r²SCAN on HSE06 geometries gives a pair made of a cadmium substitutional on gallium and an indium substitutional on gallium (Cd_Ga–In_Ga) in wurtzite gallium(III) nitride [P6₃mc, no. 186] (charge +1, spin 1, about C1 symmetry, nucleus: Cd with 4 N at 2.11 to 2.20 Å, part of the defect, 2.19 Å from the atom with the most spin) (remark: the isotropic part lacks core polarization) a Fermi contact coupling constant of ¹¹¹Cd of 227 MHz and an anisotropic ¹¹¹Cd hyperfine coupling constant b (A∥ = a + 2b) of 12.2 MHz.
PBEsol on HSE06 geometries predicts that Cd on Si's site in zinc-blende SiGe [F-43m] (an ordered alloy, charge 0, spin 1, about C3v symmetry, nucleus: Cd with 4 Ge at 2.50 to 2.60 Å, part of the defect, 2.6 Å from the atom with the most spin) (remark: the ground state is unsure; probably depends on the cell's size; the isotropic part lacks core polarization) has a Fermi contact coupling constant of ¹¹¹Cd of 28.1 MHz and an anisotropic ¹¹¹Cd hyperfine coupling constant b (A∥ = a + 2b) of 19.8 MHz.
hybrid DFT (HSE06) predicts that Cd on In's site in bixbyite In2O3 [Ia-3] (charge +1, spin 1, on the In site with 6 O at a mean 2.19 Å, about C2 symmetry, nucleus: Cd with 6 O at 2.15 to 2.36 Å, part of the defect, 2.34 Å from the atom with the most spin) (remark: a lower, rearranged state exists; the isotropic part lacks core polarization) has a Fermi contact coupling constant of ¹¹¹Cd of 394 MHz and an anisotropic ¹¹¹Cd hyperfine coupling constant b (A∥ = a + 2b) of 8.41 MHz.